Compound  Symmetry  System  Functional  Average volume per atom [Å^3/atom]
ZrTiSn$_{2}$S$_{8}$ (zirconium titanium tin sulfide)  C2/m  biaxial ε$_{∥}$ = -3.6%, (001) plane  PET-OMAD-S (machine-learned potential)  20.7